First-principles data

Mo5Si3 (pentamolybdenum trisilicide) [I4/mcm] (W5Si3-type structure, in tension along [001], other stresses relaxed) was studied in RPBE (remark: past the first instability in r2SCAN), where its true tensile stress at 10% strain equals 19.8 GPa, its true tensile stress at 12.5% strain equals 21.7 GPa, its true tensile stress at 15% strain equals 22.9 GPa, its true tensile stress at 17.5% strain equals 23.9 GPa, its true tensile stress at 20% strain equals 24.9 GPa and its true tensile stress at 22.5% strain equals 25.5 GPa. Within DFT-r2SCAN, CoSi [P213] (B20 structure, in tension along [100], other stresses relaxed) is found to have a true tensile stress at 1% strain of 3.13 GPa, a true tensile stress at 2.5% strain of 7.42 GPa, a true tensile stress at 5% strain of 13.0 GPa, a true tensile stress at 7.5% strain of 17.1 GPa, a true tensile stress at 10% strain of 19.7 GPa and a true tensile stress at 12.5% strain of 21.5 GPa. An ordered alloy with Sb on 1 of 16 Cu sites in Cu [Fm-3m] (neutral Cu15Sb cell of symmetry Im-3m, in tension along [110], other stresses relaxed) was studied in RPBE, where its true tensile stress at 8.8% strain equals 3.37 GPa and its true tensile stress at 10% strain equals 2.98 GPa. NaCl [Fm-3m] (in tension along [100], other stresses relaxed) was studied in DFT-r2SCAN (remark: past the first instability in r2SCAN), where its true tensile stress at 14.4% strain equals 3.19 GPa, its true tensile stress at 15% strain equals 3.21 GPa, its true tensile stress at 15.6% strain equals 3.22 GPa, its true tensile stress at 16.2% strain equals 3.23 GPa, its true tensile stress at 17.5% strain equals 3.22 GPa and its true tensile stress at 20% strain equals 3.14 GPa. GaSb (gallium antimonide) [F-43m] (under a constant hydrostatic pressure of 4 GPa, in tension along [111], other stresses relaxed, stress and strain counted from the hydrostatic state) was studied in RPBE, where its true tensile stress at 15% strain equals 10.8 GPa, its true tensile stress at 17.5% strain equals 11.4 GPa, its true tensile stress at 20% strain equals 11.7 GPa, its true tensile stress at 22.5% strain equals 11.8 GPa, its true tensile stress at 25% strain equals 11.6 GPa and its true tensile stress at 27.5% strain equals 11.2 GPa. ZnO (zinc oxide) [P6_3mc] (wurtzite structure, under a constant hydrostatic tension of 2 GPa, in tension along [0001], other stresses relaxed, stress and strain counted from the hydrostatic state) was studied in RPBE, where its true tensile stress at 1% strain equals 1.43 GPa, its true tensile stress at 2.5% strain equals 3.62 GPa, its true tensile stress at 5% strain equals 7.42 GPa, its true tensile stress at 7.5% strain equals 11.0 GPa, its true tensile stress at 10% strain equals 13.9 GPa and its true tensile stress at 11.2% strain equals 14.6 GPa. Within RPBE, Co (cobalt) [Fm-3m] (in tension along [111], other stresses relaxed) (remark: past the first instability in PBEsol) is found to have a true tensile stress at 27.5% strain of 32.6 GPa, a true tensile stress at 30% strain of 32.2 GPa and a true tensile stress at 32.5% strain of 31.7 GPa. Within RPBE, TiAl (titanium aluminide) [P4/mmm] (L10 structure, under a constant hydrostatic tension of 2 GPa, in tension along [001], other stresses relaxed, stress and strain counted from the hydrostatic state) (remark: past the first instability in r2SCAN) is found to have a true tensile stress at 20% strain of 19.2 GPa, a true tensile stress at 22.5% strain of 20.9 GPa, a true tensile stress at 25% strain of 22.2 GPa, a true tensile stress at 27.5% strain of 23.1 GPa, a true tensile stress at 30% strain of 23.8 GPa and a true tensile stress at 32.5% strain of 24.2 GPa. An ordered alloy with V substituting for 1 of 16 W atoms in W (tungsten) [Im-3m] (neutral W15V cell of symmetry Pm-3m, in tension along [100], other stresses relaxed) was studied in RPBE, where its true tensile stress at 15% strain equals 28.0 GPa, its true tensile stress at 17.5% strain equals 28.0 GPa and its true tensile stress at 20% strain equals 26.0 GPa. Within DFT-PBEsol, AlAs (aluminum arsenide) [F-43m] (under a constant hydrostatic tension of 2 GPa, in tension along [111], other stresses relaxed, stress and strain counted from the hydrostatic state) is found to have a true tensile stress at 1% strain of 1.18 GPa, a true tensile stress at 2.5% strain of 2.90 GPa, a true tensile stress at 5% strain of 5.61 GPa, a true tensile stress at 7.5% strain of 8.00 GPa, a true tensile stress at 10% strain of 9.96 GPa and a true tensile stress at 12.5% strain of 11.4 GPa. Within DFT-PBEsol, VC (vanadium carbide) [Fm-3m] (in tension along [111], other stresses relaxed) (remark: past the first instability in r2SCAN) is found to have a true tensile stress at 10% strain of 44.1 GPa, a true tensile stress at 12.5% strain of 52.8 GPa, a true tensile stress at 15% strain of 60.2 GPa, a true tensile stress at 17.5% strain of 65.6 GPa, a true tensile stress at 20% strain of 69.1 GPa and a true tensile stress at 22.5% strain of 72.0 GPa. Within DFT-r2SCAN, AlSb (aluminum antimonide) [F-43m] (in tension along [100], other stresses relaxed) is found to have a true tensile stress at 30% strain of 16.8 GPa, a true tensile stress at 32.5% strain of 16.9 GPa, a true tensile stress at 33.8% strain of 16.7 GPa and a true tensile stress at 35% strain of 16.0 GPa.